Simulation summary

Q: What does r²SCAN give for Ge6Mn7Y4 in Im-3m?
A: The bulk modulus is 82 GPa.

Q: What does r²SCAN give for Au2Ba4Pd in C2/m?
A: The bulk modulus is 22 GPa.

Q: What does r²SCAN give for TaCrPt6 in P4/mmm?
A: The bulk modulus is 252 GPa.

Task: estimate the r²SCAN result for Al5Cr2Zr in I4/mmm.
Answer: bulk modulus 107 GPa

Q: What does r²SCAN give for Ca3GeN3 in R-3?
A: The bulk modulus is 82 GPa.

Q: What does r²SCAN give for Ga11Ti4Zn in P4mm?
A: The bulk modulus is 112 GPa.

Task: estimate the r²SCAN result for Au2BaGe2 in I4/mmm.
Answer: bulk modulus 68 GPa

Task: estimate the r²SCAN result for CuInZr in F-43m.
Answer: bulk modulus 110 GPa